Task: estimate the rev-vdW-DF2 result for SiMeCl3 adsorbed on bare Cu(111) (coverage 1.14 per nm², reacted: split into SiCH3Cl2 (on Cu) and Cl (on Cu), 1 Si-Cl bond opened) (remark: the same calculation in r2SCAN+rVV10 missed its lab check; other products may be lower).
Answer: reactive adsorption energy relative to the gas-phase molecule (negative = exothermic) -0.94 eV

Task: estimate the r²SCAN+rVV10 result for SiH₂Cl₂ on an initially clean (10-10) surface of GaN (coverage 1.01 per nm², reacted: split into SiH2Cl (on Ga and N) and Cl (on Ga), 1 Si-Cl bond opened) (remark: not checked against measurements; other products may be lower).
Answer: reactive adsorption energy relative to the gas-phase molecule (negative = exothermic) -3.29 eV

Task: estimate the rev-vdW-DF2//r²SCAN+rVV10 result for atomic Cl adsorbed on α-cristobalite SiO2(101) with 4.9 OCH3 per nm² (coverage 0.61 per nm², reacted: CH3Cl (with CH3 from the surface, unbound)) (remark: not checked against measurements; other products may be lower).
Answer: reactive adsorption energy relative to the gas-phase molecule (negative = exothermic) -0.86 eV

Task: estimate the ωB97M-V//r²SCAN+rVV10 result for HCl on OH-terminated hexagonal La₂O₃(0001) with 10.0 OH per square nanometre (coverage 0.83 per nm², reacted: split into Cl (on La) and H (on O), 1 Cl-H bond opened) (remark: not checked against measurements; one of several forms of this termination; the surface is metastable, as it has a lower form; other products may be lower).
Answer: reactive adsorption energy relative to the gas-phase molecule (negative = exothermic) -2.15 eV

Q: What does RPBE-D3//r²SCAN+rVV10 give for ZnEt2 adsorbed on amorphous Al2O3 with 7.2 OH per nm² (coverage 0.45 per nm², reacted: split into ZnC2H5 (on O) and C2H5 (on Al), 1 Zn-C bond opened) (remark: not checked against measurements; one small patch, and a learned potential made the glass; the surface is metastable, as it has a lower form; other products may be lower)?
A: The reactive adsorption energy relative to the gas-phase molecule (negative = exothermic) is -1.17 eV.

Q: What does RPBE-D3//r²SCAN+rVV10 give for HF on bare C-type (bixbyite) Y₂O₃(111) (coverage 0.52 per nm², reacted: split into F (on Y) and H (on O), 1 F-H bond opened) (remark: not checked against measurements)?
A: The reactive adsorption energy relative to the gas-phase molecule (negative = exothermic) is -2.66 eV.

Task: estimate the HSE06-D3//r²SCAN+rVV10 result for amorphous Si₃N₄ with 4.3 NH₂ and 4.3 NH per nm², with adsorbed W(CO)₆ (coverage 0.86 per nm², reacted: 1 of its C on 1 N, 1 of its O on 1 Si, inserted into a surface bond, and in the surface 1 Si-N bond opened) (remark: not checked against measurements; one small patch, and a learned potential made the glass; the surface is metastable, as it has a lower form; other products may be lower).
Answer: reactive adsorption energy relative to the gas-phase molecule (negative = exothermic) -1.33 eV

Q: What does ωB97M-V//r²SCAN+rVV10 give for TMA on Si(111) terminated by one Cl per top-layer Si atom (coverage 0.87 per nm², reacted: split into AlC2H6Cl (with Cl from the surface, unbound) and CH3 (on Si), 1 Al-C bond opened) (remark: not checked against measurements; counts from the monomer, though the vapour can be largely dimers; other products may be lower)?
A: The reactive adsorption energy relative to the gas-phase molecule (negative = exothermic) is -1.52 eV.